At the r²SCAN level, In_i near the a-Al₂O₃/a-InGaZn₄O₇ interface (4.5 Å into the amorphous Al2O3 from interface 2, bonded to 6 O at charge +3, bonded to 1 Al + 1 O at charge +1) (remark: one site in one model; one charge is only metastable; the same calculation in HSE06 missed its lab check) shows an ε(+3/+2) − E_VBM, a-InGaZn₄O₇ of 2.75 eV, an ε(+3/+1) − E_VBM, a-InGaZn₄O₇ of 2.25 eV and an ε(+2/+1) − E_VBM, a-InGaZn₄O₇ of 1.75 eV. At the HISS level, N_O defect near the interface between amorphous HfO₂ and the amorphous InGaZn₄O₇ beneath it (1.9 Å from interface 2 in a-InGaZn₄O₇, coordinated by 1 Ga, 1 In and 2 Zn) (remark: one site in one model; a metastable level in HSE06; includes a wider rearrangement of the stack; not converged with the cell's size; the same calculation in HSE06 missed its lab check) shows an ε(+2/+1) − E_VBM, a-InGaZn₄O₇ of 1.96 eV, an ε(+1/0) − E_VBM, a-InGaZn₄O₇ of 1.41 eV and an ε(0/-1) − E_VBM, a-InGaZn₄O₇ of 2.07 eV.